Calculated properties

A Si atom (bonded to 4 O at 1.58 to 1.62 Å; 3.8 Å from the defect's centre; 3.3 Å into the amorphous SiO2 from the interface) at interstitial C (charge +2; 3.9 Å into the amorphous SiO2 from the interface) in a stack of SiO₂/4H-SiC(112̄0) stack was studied in HSE06 ΔSCF (remark: atoms' shifts narrowly missed their lab check; one small model of the interface; includes a wider rearrangement of the stack; not converged with the cell's size; the frozen core made Si's shifts 12% too large in test molecules), where its change in the same atom's Si 2p binding energy on introducing the defect equals 0.18 eV.
Within PBEsol ΔSCF on HSE06 geometries, a Si atom (bonded to 1 O at 1.69 Å and 3 Si at 2.36 to 2.42 Å; 2.8 Å from the defect's centre; 2.6 Å into the Si from the interface) at a regular Si-Si bond with added Cl (charge -1; 1.1 Å into the Si from the interface) in a stack of atomistic model 2 of SiO₂ on the (001) surface of silicon (remark: atoms' shifts narrowly missed their lab check; one small model of the interface; the passivant doesn't stay bonded at the defect; the frozen core made Si's shifts 12% too large in test molecules) is found to have a Si 2p CLS vs. the average BE inside defect-free Si of 0.57 eV, an initial-state component of the Si 2p binding-energy shift, referenced to the average peak position inside the pristine silicon of 0.31 eV and a screening contribution to the Si 2p binding-energy shift with respect to the average inside the silicon without the defect of 0.26 eV.